{"compound": "Cu2O", "space_group": "Pn-3m", "system": "Si on O's site", "method": "r²SCAN", "silicon Bader net charge at a total defect charge of +2 [e]": 0.44, "silicon Bader net charge at a total defect charge of +1 [e]": 0.31, "silicon Bader net charge at a total defect charge of 0 [e]": 1.36, "silicon Bader net charge at a total defect charge of -1 [e]": 0.49, "silicon Bader net charge at a total defect charge of -2 [e]": 0.50}
{"compound": "am-InGaZnO4", "system": "O atom (bonded to 1 Ga and 2 Zn; 3.74 Å from the defect) at an O vacancy (charge 0; the missing O was bonded to 1 Ga and 2 Zn; nearest metals Zn at 1.8 Å, Zn at 2.4 Å, Ga at 3.5 Å, Zn at 3.6 Å and Zn at 3.6 Å)", "method": "HSE06 on r2SCAN geometries", "remark": "such values missed their lab check; a learned potential made the glass; it may ionize in a larger cell; includes a lasting rearrangement of the glass", "¹⁷O quadrupole coupling constant (C_Q) [MHz]": -4.31}
{"compound": "amorphous oxide with a metal composition of In:Ga:Zn = 3:2:1", "system": "Ga atom (bonded to 4 O; 3.92 Å from the defect) at an O vacancy holding one H (charge -1; as H on metal; the missing O was bonded to 3 In and 1 Ga; nearest metals Ga at 2.0 Å, In at 2.3 Å, In at 2.3 Å, In at 2.8 Å and Zn at 3.5 Å)", "method": "LAK on r2SCAN geometries", "remark": "such values missed their lab check; a learned potential made the glass; it may ionize in a larger cell; metals trap two of the electrons, and in HSE06 such forms are almost never as stable as charge +1; includes a lasting rearrangement of the glass", "C_Q(⁷¹Ga) [MHz]": 13.2}
{"compound": "heavily doped Si (Fd-3m) with Bi substituting for 0.781% of the host atoms (3.9×10²⁰ cm⁻³)", "system": "neutral dopants in a periodic supercell, undoped r2SCAN lattice parameters, without SOC", "method": "TASK on r2SCAN geometries", "remark": "not checked against measurements", "number of conduction-band electrons per donor": 1}
{"compound": "interstitial O in amorphous In-Ga oxide (In:Ga = 2:1)", "system": "charge -1, with O bonded to Ga at 1.96 Å, Ga at 2.10 Å, In at 2.25 Å", "method": "r²SCAN", "remark": "a learned potential made the glass", "Bader charge on that O atom [e]": -0.95}
{"compound": "zinc-blende GeSi", "space_group": "F-43m", "system": "Nb on Si's site", "method": "G0W0@r2SCAN + r2SCAN relaxation energies", "remark": "less sure for a partly filled d or f shell; a charge may not be stable; not converged with the cell's size; not checked against measurements", "(+/0) defect level above the top of the valence band [eV]": 0.20}
{"compound": "rutile germanium(IV) oxide", "space_group": "P4_2/mnm", "system": "germanium vacancies, -4 charge state, 1 × 10²⁰ defects per cm³, excluding scattering by free carriers, isotropic average", "method": "r2SCAN + T-matrix and Boltzmann transport", "remark": "this method missed its lab check on dopants that give free carriers; the defect's scattering is probably a little low; the change in the bonds probably reaches beyond the atoms calculated; a lower structure may have been missed; this charge state may not be the stable one", "lattice thermal conductivity κL at 200 K [W/(m K)]": 51.2, "lattice thermal conductivity κL at 400 K [W/(m K)]": 26.7, "lattice thermal conductivity κL at 600 K [W/(m K)]": 18.4}
{"compound": "germanium dangling bond with two Ge neighbors and one O neighbor, near the interface between Ge(001) and GeO2", "system": "0.9 Å into the Ge from interface 1, total charge +1, reaction: Ge-H + H on an anion → bare Ge + H2", "method": "HISS + transition-state theory with a kT/h prefactor", "remark": "one path at one site in one model; not checked against measurements", "log10 kr (s⁻¹, ZPE-corrected, T = 125 °C)": 10.8, "log10 kr (s⁻¹, ZPE-corrected, T = 400 °C)": 11.9}
{"compound": "reaction PtCl2(CO)2* + Si* → PtCl(CO)2* + SiCl* on Si-terminated PtSi(011) (axes b < a < c)", "method": "harmonic transition-state theory on optB88-vdW//rev-vdW-DF2", "remark": "the same calculation in rev-vdW-DF2 missed its lab check on barriers; a pose with a barely broken bond is lower; the saddle has no imaginary mode on a rigid slab", "log10 k_fwd (s⁻¹ per site, unit coverages) at 200 °C": 10.7, "log10 k_fwd (s⁻¹ per site, unit coverages) at 300 °C": 10.7, "log10 k_fwd (s⁻¹ per site, unit coverages) at 400 °C": 10.7}
{"compound": "SiF3CH3 adsorbed on the (110) facet of Mo3Si with Si as the terminating layer", "method": "optB88-vdW//rev-vdW-DF2", "remark": "the same calculation in rev-vdW-DF2 missed its lab check", "ΔE_ads (negative for stable adsorption) [eV]": -0.41, "E_form using CH4, SiH4, HF and H2 gases as references [eV]": -4.43}
{"compound": "electron-induced ion-pair dissociation of gaseous FeI2(CO)3 into CO⁺ and FeI2(CO)2⁻", "method": "PBE0-D3(BJ)//ωB97X-D3(BJ)", "remark": "not checked against measurements; a ground state's spin is unsure", "thermochemical threshold Eth(0 K) [eV]": 11.45}
{"compound": "wz-AlN:Mg,Ti with 16.7% Mg and 16.7% Ti as percentages of all cation sites", "system": "(0001) film, -1% biaxial strain, one Al32Mg8Ti8N48 SQS", "method": "r2SCAN+rVV10", "remark": "not checked against measurements", "low-frequency dielectric constant for E ⊥ c, clamped cell": 9.18, "static k value along c at fixed strain": 11.24}
{"compound": "second transition state in the aqueous cleavage of the Si-Si bond of Si(AsH2)(SiH3)(OH)-SiH3 (a cluster model of silicon with arsenic) by HF2⁻", "system": "3 further explicit waters, etchant at 1 mol/L, associative path; at this point: Si-Si breaks", "method": "B3LYP-D4/C-PCM", "Si–Si distance to the leaving group [Å]": 3.435, "absolute value of the imaginary frequency [cm^-1]": 130}
{"compound": "bare Cu(111)", "system": "reaction HfCl4 → HfCl3* + Cl* at a full inhibitor layer of 1,2,4-triazole (bound by triazole → C2H2N3* + ½ H2; 5.4 per nm²), less one molecule per cell,, 1.48 nm² cell, gas at 10 Pa", "method": "transition-state theory on optB88-vdW//r2SCAN+rVV10", "remark": "not checked against measurements; the inhibitors move aside, over an unknown barrier; with estimated vibrations", "kB T² d ln k/dT for the reaction from the adsorbed state at 250 °C [eV]": 0.22, "log10[k(250 °C)/s⁻¹] for the adsorbed precursor state reacting": 11.0, "base-10 logarithm of the reverse rate coefficient in s⁻¹ at 250 °C": 11.5, "log10 of the site-normalized forward reaction rate in s⁻¹ at 250 °C, treating the reaction as irreversible": 4.1}
{"compound": "amorphous In-Ga-Zn oxide (In:Ga:Zn = 2:2:1)", "system": "In atom (bonded to 5 O at 2.02 to 2.29 Å), defect-free, quenched sample 1", "method": "r²SCAN", "remark": "such values missed their lab check, which had only other elements; a learned potential made the glass", "¹¹⁵In NQCC (C_Q) [MHz]": -189, "electric field gradient asymmetry parameter": 0.72}
{"compound": "β-Si3N4(0001) with 6.0 Si-H and 6.0 NH per nm²", "system": "O atom (in OH; bonded to H, and to Si of the surface; donating an H bond to N) of reacted atomic O (turned into OH (with H from the slab, on Si)), adsorption density 0.67 nm⁻²", "method": "HSE06 ΔSCF on r2SCAN+rVV10 geometries", "remark": "not checked against measurements; other products may be lower", "ΔBE(O 1s) vs. gas-phase H2O (reference O bonded to 2 H) [eV]": -3.47}